Simulation summary

Crystal & Symmetry & System & Method & Remark & Calculated band gap [eV] \\
\hline
CaKO$_2$Rb & I4mm, #107 & - & PBEsol+U & - & 0.0 \\
Ag$_4$Sc$_3$Y & P4/mmm, #123 & - & MS-B86bl & - & 0.0 \\
BaGaSi & P-6m2 & on the lattice of BaCuSi & HSE06 hybrid DFT & - & 0.0 \\
BeCd$_3$HgTe$_5$ & P1, #1 & - & HSE06 hybrid DFT & - & 1.6 \\
H$_2$K$_2$Pd & I4/mmm, #139 & - & DFT-LDA & - & 0.8 \\
F$_6$FeV & R$\bar{3}$, #148 & +2% equibiaxial strain in (0001), other strain components zero & HSE12 & doubtful: the cell's symmetry or starting geometry may have kept it from a lower structure & 3.3 \\
Si$_2$Sn & P3m1, #156 & +3.6% equibiaxial strain in (0001), other strain components zero & HSE06 hybrid DFT & - & 0.4 \\
K2NiF4-type Ca2SiO4 & I4/mmm & +1% biaxial strain in the (100) plane & ωB97X & - & 11.3 \\